First-principles data

At the PBE0-D3(BJ)/SMD//B3LYP-D4 level, Si-Ge oxidation in Si(OH)3-GeH3 (cluster model for SiGe) by peroxyethanoic acid with added HF, aqueous (3 extra waters included explicitly, relative to the preassociated etchant at 1 M, multistep oxidation path) (remark: this method missed its lab check) shows a Gibbs free energy of association of the separated reactants into the reactant complex at 25 °C of 10.3 kJ/mol, a Gibbs free energy of the first transition state (Si-O bond formation and H transfer) relative to the separated reactants at 25 °C of 67.9 kJ/mol, a Gibbs free energy change for forming the intermediate adduct from the separated reactants at 25 °C of 57.3 kJ/mol, a G_rel of TS2 (Ge–O formation, Si–Ge and O–O scission, 25 °C, zero at isolated reactants) of 73.5 kJ/mol and a relative Gibbs energy of the post-reaction complex (25 °C, separated reactants as zero) of -461.5 kJ/mol.
At the HSE06 on r2SCAN+rVV10 geometries level, wurtzite-type ZnO with manganese substituted on 33.3% of the cation sites (fully relaxed, one Zn32Mn16O48 SQS, uniform switching through the layered hexagonal (P6_3/mmc) structure) (remark: an electronic state is unsure; a structure has almost no gap, so the k-mesh may be too coarse) shows a computed energy gap (at the transition state) of 0.9 eV.
At the r²SCAN level, Si migration by the vacancy mechanism in ScAl (Pm-3m) (starting from Si on Sc's site and a vacancy of Sc, whose lowest pair has Si moved to Al's site, rich limits set by the pure elements or spontaneous vacancies, ignoring other compounds) (remark: this method missed its lab check; the whole cell distorts, so it may depend on the cell's size; may not be converged with the cell's size; diffusion in real samples may be far faster) shows a diffusion activation energy at the equilibrium vacancy concentration under Sc-rich conditions of 2.14 eV and a diffusion activation energy at the equilibrium vacancy concentration under Al-rich conditions of 1.16 eV.
At the optB88-vdW//rev-vdW-DF2 level, SiH2Cl2 adsorbed on Ru/Si-terminated CsCl-type RuSi(110) precovered with 6.2 CO per nm² (0.97 nm² of surface per periodic cell) (remark: the same calculation in rev-vdW-DF2 missed its lab check on clean surfaces; an adsorbed state may be short-lived; it may split as it lands) shows an adsorption energy relative to that on the clean surface (positive = destabilized) of 0.52 eV.
According to r²SCAN, a nearest-neighbor Vac_B–Be_B pair in BN (F-43m) (global-minimum configuration found for each charge state) (remark: the spin is unsure; the pair may not be bound; not checked against measurements) has a (−1/0) level relative to the valence band maximum of 0.50 eV, a pressure derivative of the (0/-1) level position above the valence-band maximum of -2 meV/GPa and a pressure derivative of the (0/-1) level depth below the conduction-band minimum of 5 meV/GPa.
At the r2SCAN+rVV10 level, Te on S's site beside a vacancy of S across the layer in free-standing monolayer 2H-MoS2 shows a stable charge state at midgap Fermi level of 0.00 e.
According to r2SCAN ΔSCF, an O atom (neighbours In at 2.22 Å (which has 5 O), In at 2.24 Å (5 O), Ga at 2.24 Å (5 O), In at 2.30 Å (5 O); 2.42 Å from the defect) at an O vacancy (charge +2; the missing O was bonded to 2 In and 1 Ga; nearest metals In at 1.9 Å, In at 2.3 Å, Ga at 2.6 Å, Ga at 3.1 Å and In at 3.2 Å) in amorphous oxide of In and Ga in the atomic ratio 1:1 (remark: not checked against measurements; a learned potential made the glass; without the cell's charged background, about 0.2 eV higher per unit of positive charge) has an oxygen 1s core-level binding energy minus its mean value in the film without defects of -0.01 eV.
At the ωB97X-D3(BJ) level, an intermediate local minimum on the potential energy surface of the gas-phase protolysis SiCl(NH2)3 + NH3 → Si(NH2)4 + HCl (spin singlet, having only the reactant's H-N and the product's Si-N among the reacting bonds) shows a Si-Cl internuclear distance for the bond broken in going from reactants to products of 3.39 Å, a MBO(Si–Cl) for the bond broken during the reaction of 0.11, a H-N internuclear distance for the bond broken in going from reactants to products of 1.11 Å, a MBO(H–N) for the bond broken during the reaction of 0.71, a Si–N separation for the bond created by the reaction of 1.84 Å and a Mayer bond order of the new Si–N bond made by the reaction of 0.83.